DFT results

Crystal; Symmetry; Case; Theory; Remark; Result
CrMnB8; C2/m; (100) surface, 8.1 Å film; GGA-PBE; -; electronic DOS in a window of about ±0.2 eV centered on the Fermi energy 0.267 states/eV per atom
rhombohedral Ni3S2; R32; -; GGA-PBE; -; electronic DOS in a window of about ±0.2 eV centered on the Fermi energy 0.389 states/eV per atom
monoclinic ZnAg3 (010); C2/m; 8.5 Å thick film; GGA-PBE; -; electronic DOS in a window of about ±0.2 eV centered on the Fermi energy 0.318 states/eV per atom
orthorhombic RuWO4 (010); Cmmm; 6.8 Å thick film; GGA-PBEsol; -; electronic DOS in a window of about ±0.2 eV centered on the Fermi energy 0.549 states/eV per atom
orthorhombic Cu3Co; Cmcm; -; GGA-PBE; -; "electronic DOS in a window of about ±0.2 eV centered on the Fermi energy 0.747 states/eV per atom; spin polarization P close to the Fermi level -59.81 %; maximum spin magnetic moment on a single atom 1.568 μ_B"
monoclinic AgAu3Pd2 (100); C2/m; 9.3 Å thick film; LDA; -; electronic DOS in a window of about ±0.2 eV centered on the Fermi energy 0.356 states/eV per atom
B2 HgLa (110); -; 11.1 Å thick film; LDA; -; electronic DOS in a window of about ±0.2 eV centered on the Fermi energy 1.243 states/eV per atom
tetragonal PdFe2Ru (110); P4/mmm; 8.4 Å thick film; GGA-PBEsol; not the ground state; "electronic DOS in a window of about ±0.2 eV centered on the Fermi energy 1.463 states/eV per atom; spin polarization P close to the Fermi level -6.93 %; maximum spin magnetic moment on a single atom 3.018 μ_B"
B31 NiSi (001); -; 8.3 Å thick film; GGA-PBE; -; electronic DOS in a window of about ±0.2 eV centered on the Fermi energy 0.435 states/eV per atom
orthorhombic TiSi (010); Cmmm; 4.1 Å thick film; WC; -; electronic DOS in a window of about ±0.2 eV centered on the Fermi energy 0.576 states/eV per atom
NiCu5; C2/m; (010) surface, 15.1 Å film; GGA-PBE; -; electronic DOS in a window of about ±0.2 eV centered on the Fermi energy 0.454 states/eV per atom
monoclinic Co3Fe (100); P2/m; 8.4 Å thick film; GGA-PBEsol; -; "electronic DOS in a window of about ±0.2 eV centered on the Fermi energy 1.125 states/eV per atom; spin polarization P close to the Fermi level -68.21 %; maximum spin magnetic moment on a single atom 2.822 μ_B"
rhombohedral Ta2CAl (11-20); R-3m; 7.7 Å thick film; MS2; -; electronic DOS in a window of about ±0.2 eV centered on the Fermi energy 0.567 states/eV per atom
trigonal TaSi2C3 (11-20); P3m1; 9.5 Å thick film; GGA-PBEsol; -; electronic DOS in a window of about ±0.2 eV centered on the Fermi energy 0.188 states/eV per atom
orthorhombic MoW (010); Cmmm; 6.7 Å thick film; PW91; doubtful; electronic DOS in a window of about ±0.2 eV centered on the Fermi energy 0.874 states/eV per atom
orthorhombic VTa2Si6; C222; -; GGA-PBE; -; "electronic DOS in a window of about ±0.2 eV centered on the Fermi energy 0.401 states/eV per atom; arithmetic mean of the Voigt and Reuss shear moduli 139.8 GPa; VRH Young's modulus 333.1 GPa"